| Crystal | Space group | Case | Method | Remark | Result | observed |
|---|---|---|---|---|---|---|
| monoclinic ZnAs2 | - | point defect Hg_Zn (site 2 of 2), 1 in 16 | GGA-PBEsol | - | calculated maximum bandgap in the neighbourhood of the Fermi energy 0.224 eV; calculated energy gap between occupied and unoccupied states 0.224 eV | undoped ZnAs2 (P21/c): band gap 0.9 eV (298 K) |
| ordered ReS0.5Te1.5 | P-1 | - | PET-OMAD-S+D3(BJ) (machine-learned potential) | - | bulk modulus 70 GPa | - |
| CuPN2 | I-42d | point defect Fe_Cu, 1 in 8 | r²SCAN | - | cell spin magnetic moment 3 μB; largest single-site spin moment (m_max) 2.566 μB | - |
| intermetallic Sc3Co2Zn3 | P31m | point defect In_Zn, 1 in 9 | r²SCAN | - | unit-cell parameter a 6.757 Å; unit-cell edge length c 3.334 Å; average distance from the impurity site to the 10 nearest atoms 2.917 Å; ΔV/V (per-atom volumes) 1.913 % | - |
| AgBC4N4 | P-43m | point defect Sc_Ag, 1 in 4 | M06-SX | - | calculated maximum bandgap in the neighbourhood of the Fermi energy 4.942 eV; calculated energy gap between occupied and unoccupied states 1.058 eV; cell spin magnetic moment 2 μB; largest single-site spin moment (m_max) 0.834 μB | - |
| PtAg | R-3m | (0001) surface, 9.4 Å film | r²SCAN+SOC | doubtful: it includes the strain energy of another functional's geometry | E_surf 1.08 J m⁻² | - |
| intermetallic BaAu2InSn | - | (100)-oriented slab, about 9 Å thick, with Pt for the outermost Au | BEEF-vdW | - | work function Φ 3.84 eV | - |
| cesium manganese chromium fluoride CsMnCrF6 | P312 | point defect Mn_i×, 27-atom cell | vdW-DF-C09 | - | cell spin magnetic moment 31 μB; largest single-site spin moment (m_max) 4.587 μB | - |
| (10-10)-oriented intermetallic Sc3Rh2In3 surface | P-62m | 12.8 Å film | PET-OMAD-S (machine-learned potential) | - | E_surf 1.56 J m⁻² | - |
| InGa5TeSe5 | Cm | free-standing 2D crystal, 1 layer | rVV10 | doubtful | EA 4.38 eV | - |
| intermetallic PtAu4Ag4 | I4/mmm | - | r²SCAN+D3(BJ)-ATM | - | enthalpy of formation -0.06 eV/atom | - |
| magnesium titanium nitride MgTi4N5 | Immm | (001) surface, 14.9 Å film | SevenNet-l3i5 (machine-learned potential) | - | E_surf 2.50 J m⁻² | - |
| vanadium chromium sulfide V2CrS6 | C2/m | free-standing 2D crystal, 1 layer | r²SCAN+D3(BJ) | - | cleavage energy 0.41 J m⁻² | - |
| corundum-type Ti2O3 | R-3c | point defect Li_Ti, 1 in 16 | BEEF-vdW | - | DOS within ~0.4 eV of EF 0.536 states/eV per atom | - |
| intermetallic SrMg8Ir4 | I4/mmm | point defect Mg_Ir×, 52-atom cell, from the pure elements | r²SCAN | doubtful | E_form 0.71 eV | - |
| (10-10)-oriented intermetallic YSc2Al6 surface | P6/mmm | 13.4 Å film | HSE12s | doubtful: it includes the strain energy of another functional's geometry | E_surf 1.32 J m⁻² | - |
| hafnium niobium tungsten carbide HfNbWC3 | P3m1 | point defect Sc_Hf, 1 in 4 | HSE06 | doubtful: it includes the strain energy of another functional's geometry | substitution energy -0.35 eV | - |
| sodium indium bromide Na4InBr5 | I4/m | - | HSE06 | - | calculated minimum vertical band gap 3.382 eV | - |
| Y7Ni2TeSe | Imm2 | - | r²SCAN+rVV10 | - | DOS within ~0.4 eV of EF 0.832 states/eV per atom | - |
| hafnium niobium tungsten carbide HfNb4WC4 | P-1 | - | GGA-PBEsol | - | DOS within ~0.4 eV of EF 0.420 states/eV per atom | - |
| lithium thorium bromide Li2ThBr6 | P-31m | free-standing 2D crystal, 2 layers | r²SCAN+D3(BJ) | - | valence band maximum below the vacuum level 7.83 eV | - |
| intermetallic AuCu2Sn3 | R-3c | point defect V_Cu×, 24-atom cell | r²SCAN+SOC | - | DOS within ~0.4 eV of EF 0.339 states/eV per atom | - |
| intermetallic BaMgPt2Al | I-4m2 | point defect Pd_Pt, 1 in 10 | HSE06 | doubtful: it includes the strain energy of another functional's geometry | substitution energy 0.48 eV | - |
| C54-TiSi2 | - | point defect Ag_Ti, 1 in 12 | r²SCAN | - | unit-cell parameter a 4.770 Å; b 8.281 Å; unit-cell edge length c 8.569 Å; average distance from the impurity site to the 10 nearest atoms 2.785 Å; ΔV/V (per-atom volumes) 1.057 % | - |